Compound & Space group & System & Theory & Remark & Result \\
\hline
amorphous In-Ga-Zn oxide (In:Ga:Zn = 1:3:6) & - & O atom (bonded to 2 Ga and 1 Zn; 3.22 Å from the defect) at interstitial H (charge +1; as a hydroxyl; nearest metals Ga at 2.4 Å, In at 2.6 Å, In at 2.6 Å, Zn at 2.7 Å and Zn at 2.9 Å) & r2SCAN & such values missed their lab check; a learned potential made the glass & quadrupole coupling C_Q of ¹⁷O 5.01 MHz; field-gradient asymmetry η 0.65 \\
Ti2CN & I41/amd & Cu migration by the vacancy mechanism, an ordered alloy, on Ti's site, paired with a vacancy of Ti & optB86b-vdW on r2SCAN geometries & not checked against measurements & solute-vacancy binding energy (positive if they attract) -0.07 eV \\
Ru(0001) (clean surface) & - & reaction [CH3O3S]* + Ru(tmm)(CO)3 → [CH3O3S]Ru(tmm)(CO)2* + CO (Ru(tmm)(CO)3 = tricarbonyl(trimethylenemethane)ruthenium) at a full inhibitor layer of methanesulfonic acid (bound by MeSO3H → CH3SO3* + ½ H2; 5.7 per nm²), surface cell area 1.57 nm², p = 10 Pa & transition-state theory on rev-vdW-DF2//r2SCAN+rVV10 & not checked against measurements; an unconfirmed saddle; with estimated vibrations & Arrhenius activation energy of the reaction from the adsorbed state (250 °C) 1.51 eV; log10 of the rate constant of the reaction from the adsorbed state in s⁻¹ (250 °C) -2.1; log10 of the reaction probability per collision (250 °C) -17.6 \\
TiAlN2 & I41/amd, tetragonal & F at a vacancy trap on the Al sublattice, F next to 1 Al and 2 Ti and 4 N, one Ti atom moved from its own site to a site of Al & RPBE on rescaled r2SCAN geometries & not checked against measurements; the lone vacancy reconstructs, with one Ti atom moved from its own site to a site of Al & binding energy of interstitial F to the vacancy (positive if they attract, without zero-point energy) 0.98 eV; binding energy of interstitial F to the vacancy (positive if they attract, with zero-point energy from r2SCAN) 0.97 eV \\
a C dangling bond (backed by three Si) near the interface of Al2O3 on 4H-SiC(0001) & - & 0.9 Å into the 4H-SiC from interface 2, the C face, (000-1), of 4H-SiC against Al2O3, total charge 0, reaction: C• + H2 → C-H + H & r2SCAN & one path at one site in one model; the released atom ends up bonded, not free; the start is hardly a minimum; the same calculation in HSE06 missed its lab check & energy of the initial state relative to the neutral dangling bond alone and H2 in the gas 0.88 eV \\
the reaction MoO2F2* + Si(CH3)3* → MoO2F* + SiF(CH3)3* on Mo(110) & - & - & optB88-vdW//rev-vdW-DF2 & this method puts whole depositions too far uphill & reaction energy (each species adsorbed separately) 0.13 eV \\
gas-phase reaction [AlH2(OMe)]2 → 2 AlH2(OMe) & - & - & a collision-limit estimate on CCSD(T)//PBE0-D3(BJ) & not checked against measurements & log10 of an upper bound on the high-pressure rate constant in s⁻¹ (200 °C) -7.7; log10 of an upper bound on the high-pressure rate constant in s⁻¹ (300 °C) -2.9; log10 of an upper bound on the high-pressure rate constant in s⁻¹ (400 °C) 0.4 \\
2H-tungsten(IV) selenide & - & Mn_i defect & r2SCAN+rVV10 with HSE06 band edges & a lower state may be missing; less sure for a partly filled d or f shell; a charge may not be stable & transition level above valence band (+2/+1) 1.00 eV; transition level below conduction band (+2/+1) 0.50 eV; transition level above valence band (+1/0) 1.21 eV; transition level below conduction band (+1/0) 0.30 eV; transition level above valence band (0/-1) 1.40 eV; transition level below conduction band (0/-1) 0.10 eV \\
F_O in a-InGaZnO4 (cooling rate 3 K/ps) & - & nearest neighbors of the original O atom: Ga (1.88 Å), Zn (2.02 Å), Zn (2.10 Å), In (2.29 Å), E_F = E_C, vs. ½F2 and ½O2 & HISS & a learned potential made the glass; not checked against measurements; one site in one model & formation energy (charge +1) -0.56 eV \\
gaseous InMe2(OAc)⁺ & - & doublet, cation of: (acetato)dimethylindium & ωB97X-D3(BJ) & - & zero-point energy 3.299 eV \\
the reaction cyclo[CH(SiI3)CHCHCHCH]* → (Cp)* + SiI3* on Si-terminated TiSi(210) (axes b < c < a) & - & - & optB88-vdW//rev-vdW-DF2 & the same calculation in rev-vdW-DF2 missed its lab check; close to its periodic image, so may depend on the cell's size & activation barrier from the adsorbed reactant 0.58 eV; energy of the transition state relative to the gas-phase reactant -1.67 eV \\
cleavage of the CH2F–Br bond in gas-phase CH2FBr & - & - & CCSD(T)//ωB97X-D3(BJ) & not checked against measurements & bond dissociation energy at 0 K 2.90 eV \\
a-SiO2 slab with 4.1 surface OH per nm² & - & full inhibitor layer of (tert-butyl)(dimethylamino)dimethylsilane (bound by SiMe2(tBu)(NMe2) + H* → SiC6H15* + C2H7N), surface cell area 1.45 nm², 2.1 molecules nm⁻² & ωB97M-V//r2SCAN+rVV10 & r2SCAN+rVV10 missed its lab check on layers' densities and losses; one patch of a glass that a learned potential made; the slab has a lower form & mean reaction energy per molecule -1.05 eV; reaction energy of putting back the most weakly held molecule -0.86 eV \\
C_O with added F near the a-Al2O3/a-InGaZnO4 interface & - & 6.3 Å from interface 2 on the amorphous InGaZnO4 side & r2SCAN & one site in one model; the glass itself may hold the carrier; includes a wider rearrangement of the stack; the same calculation in HSE06 missed its lab check & transition level above valence band of amorphous InGaZnO4 (+4/+3) 0.58 eV \\
GaCl3 on Si(100)(2×1) with a single OH and a single H on each dimer, the OH groups aligned on one side of the row & - & non-dissociative adsorption, θ = 0.85 nm⁻² & r2SCAN+rVV10 & not checked against measurements; counts from the monomer, though the vapour can be largely dimers & adsorption energy (negative if bound) -1.54 eV \\
GaN (gallium mononitride) & - & v_Ga–F_N pair, total magnetic moment 1 μB for q = +2 and 2 μB for q = +1 & HSE06 & the spin is unsure; may be a broken-symmetry spin state & transition level above valence band (+2/+1) 0.49 eV; transition level below conduction band (+2/+1) 2.72 eV \\